Simulation summary

compound & space group & system & method & remark & result \\
\hline
CSi$_3$ & P3m1 & -0.5% uniaxial strain parallel to [0001] & DFT (PBEsol) & - & electronic DOS in a window of about ±0.2 eV centered on the Fermi energy 0.246 states/eV per atom; Fermi-surface average of v$_F$ 5.506 10⁵ m/s; strain-induced change in total energy 0.137 meV/atom; uniaxial tensile stress (negative in compression) -1.244 GPa \\
Ga$_2$SeS & - & two-dimensional crystal, +2% uniaxial strain along the shortest lattice vector, other dimensions fixed & PW91 & doubtful & ionisation energy 5.90 eV \\
LiInI$_4$ & R-3m & - & optB88-vdW & - & electronic DOS in a window of about ±0.4 eV centered on the Fermi energy 0.814 states/eV per atom \\
CaCdSi$_2$O$_6$ & C2/c & - & DFT (r2SCAN) & - & ΔE$_f$ -2.80 eV per atom \\
Ga3PAs2 & Cc & - & GFN1-xTB (tight binding) & - & ΔE vs. Cm order -1.069 meV/atom \\
Al$_5$P$_3$Sb$_2$ & R3m & - & DFT (LDA) & - & theoretical direct band gap 0.478 eV \\
Al$_3$InN$_4$ & Pm-3m & -2% uniaxial strain parallel to [110] & DFT (LDA) & - & lowest optical-branch frequency at the BZ center (negative for an imaginary mode) 165.9 cm^-1 \\
ZrTiTa$_2$Si$_4$ & Pmm2 & using the ZrTiV$_2$Si$_4$ cell parameters & revTPSS & - & electronic DOS in a window of about ±0.2 eV centered on the Fermi energy 0.461 states/eV per atom \\
RuCoNiSi$_6$ & P3m1 & - & PW91 & - & electronic DOS in a window of about ±0.2 eV centered on the Fermi energy 0.374 states/eV per atom \\
TiSi$_4$C$_5$ & R3m & under biaxial strain of +1% in the (0001) plane & DFT (PBE) & - & CBM effective mass 0.88 m0 \\
Ga2GeSiO7 & Cm & on the lattice of In2GeSiO7 & DFT (PBEsol) & - & theoretical direct band gap 1.375 eV \\
ZrCr4N5 & R-3m & - & MACE-MPA-0 (machine-learned potential) & - & shear modulus (VRH average) 82.33 GPa; isotropic Young's modulus in the Voigt–Reuss–Hill (VRH) scheme 215.5 GPa; stiffness matrix element C11 319.5 GPa; stiffness matrix element C12 151.4 GPa; stiffness matrix element C13 129.8 GPa; stiffness matrix element C33 247.9 GPa \\